First-principles data

Au$_{4}$In$_{3}$Sb in I4/mmm, aluminum-on-indium substitution (Al$_{\mathrm{In}}$) (site 1 of 2), 1-in-12 replacement
functional: hybrid DFT (HSE06)
remark: doubtful
density of electronic states g(E) within roughly 0.4 eV on either side of the Fermi level: 0.283 states/eV per atom

A15 Mo$_{3}$Sn, tantalum-on-molybdenum substitution (Ta$_{\mathrm{Mo}}$), 1-in-24 replacement
functional: DFT (PBEsol)
density of electronic states g(E) within roughly 0.4 eV on either side of the Fermi level: 0.568 states/eV per atom

TiPt$_{4}$S$_{3}$Se$_{7}$ in P3m1, iodine-on-sulfur substitution (I$_{\mathrm{S}}$) (site 1 of 3), 1-in-9 replacement
functional: DFT-LDA
density of electronic states g(E) within roughly 0.4 eV on either side of the Fermi level: 0.317 states/eV per atom

CaYAgCu in F-43m
functional: r2SCAN+SOC
density of electronic states g(E) within roughly 0.4 eV on either side of the Fermi level: 0.670 states/eV per atom

ScHfZr$_{2}$N in P2/m
functional: rev-vdW-DF2
density of electronic states g(E) within roughly 0.4 eV on either side of the Fermi level: 0.908 states/eV per atom

Ti2Pt2S3Se5 in Pm, neutral Pt vacancy (site 2 of 2), 24-atom cell
functional: GFN1-xTB (tight binding)
density of electronic states g(E) within roughly 0.4 eV on either side of the Fermi level: 1.005 states/eV per atom

SrZn$_{3}$Sb$_{3}$ in R-3, gallium-on-antimony substitution (Ga$_{\mathrm{Sb}}$), 1-in-12 replacement
functional: DFT (r2SCAN)
density of electronic states g(E) within roughly 0.4 eV on either side of the Fermi level: 0.272 states/eV per atom

BaSrAgCuO$_{4}$ in Pmmm
functional: DFT (r2SCAN)
density of electronic states g(E) within roughly 0.4 eV on either side of the Fermi level: 0.170 states/eV per atom

As$_{10}$Te$_{3}$ in R-3m
functional: DFT-LDA
density of electronic states g(E) within roughly 0.4 eV on either side of the Fermi level: 0.174 states/eV per atom

ZrNbCAs in P-3m1, neutral vacant arsenic site (Va$_{\mathrm{As}}$), 32-atom host supercell
functional: DFT (PBEsol)
density of electronic states g(E) within roughly 0.4 eV on either side of the Fermi level: 0.312 states/eV per atom

Ca4Ru4B3C in I4mm
functional: DFT-LDA
density of electronic states g(E) within roughly 0.4 eV on either side of the Fermi level: 0.543 states/eV per atom

La$_{2}$Ir$_{3}$CuP$_{4}$ in P-4m2, neutral interstitial boron (B$_{\mathrm{i}}$), 30-atom host supercell
functional: rev-vdW-DF2
density of electronic states g(E) within roughly 0.4 eV on either side of the Fermi level: 0.350 states/eV per atom

D03 Fe$_{3}$Ga, nickel-on-gallium substitution (Ni$_{\mathrm{Ga}}$), 12.5% Ni-doped
functional: DFT (PBEsol)
density of electronic states g(E) within roughly 0.4 eV on either side of the Fermi level: 1.029 states/eV per atom
spin polarization ratio near the Fermi energy: -29.98 %
net μ$_{spin}$ per cell: 49.7 μB
max. atomic spin moment m$_{s}$: 2.398 μB

NbNi$_{5}$ in P-1
functional: DFT (PBEsol)
density of electronic states g(E) within roughly 0.4 eV on either side of the Fermi level: 0.955 states/eV per atom

Hf$_{4}$CN$_{3}$ in C2/m, neutral vacant nitrogen site (Va$_{\mathrm{N}}$) (site 1 of 4), 48-atom host supercell
functional: HISS
density of electronic states g(E) within roughly 0.4 eV on either side of the Fermi level: 0.225 states/eV per atom

Nb2AlC MAX phase in P63/mmc, Bi substituting for Al, 1 in 8
functional: HISS
density of electronic states g(E) within roughly 0.4 eV on either side of the Fermi level: 0.297 states/eV per atom